Simulation summary

## SiO2 (amorphous, dried, strained and exposed Si, free OH: 1.4/nm²), C atom (in C4H10Ga; bonded to 2 H, C and Ga; one of 2 alike) of reacted GaEt3 (split into C4H10Ga (on O) and C2H5 (on Si)), adsorbate coverage of 0.69 per nm²
r²SCAN ΔSCF on r²SCAN+rVV10 geometries results
remark: its lab check passed, but had no case like this; one small patch, and a learned potential made the glass; the surface is metastable, as it has a lower form; other products may be lower
core-level C 1s binding energy (from the vacuum level of the adsorbate-free surface, calibrated to one measured line): 289.55 eV

## (2×2) phase of fcc-site O on Ir(111) at 1/4 ML coverage, C atom (bonded to 3 C and Ru; one of 2 alike) of intact adsorbed Ru(EtCp)2, adsorbate coverage of 0.98 per nm²
PBEsol ΔSCF on r²SCAN+rVV10 geometries results
remark: its lab check passed, but had no case like this; partly dissociated, with a bond stretched by over 18%; the hole is probably overscreened in this small cell
core-level C 1s binding energy (from the Fermi level, calibrated to one measured line): 285.08 eV

## hydroxylated monoclinic HfO2(-111) surface (2.3 terminal OH/nm², 2.3 bridging OH/nm²), C atom (bonded to 3 H and C; one of 4 alike) of intact adsorbed SiH3(NiPr2), adsorbate coverage of 0.76 per nm²
PBEsol ΔSCF on r²SCAN+rVV10 geometries results
remark: its lab check passed, but had no case like this
core-level C 1s binding energy (from the vacuum level of the adsorbate-free surface, calibrated to one measured line): 289.54 eV

## F/a-Al2O3 at 7.2 F atoms nm⁻², C atom (bonded to 3 H and Si; one of 3 alike) of intact adsorbed SiMe3(NMe2), adsorbate coverage of 0.90 per nm²
HSE06 ΔSCF on r²SCAN+rVV10 geometries results
remark: its lab check passed, but had no case like this; one small patch, and a learned potential made the glass; the surface is metastable, as it has a lower form; a bond of the surface opens
core-level C 1s binding energy (from the vacuum level of the adsorbate-free surface, calibrated to one measured line): 290.72 eV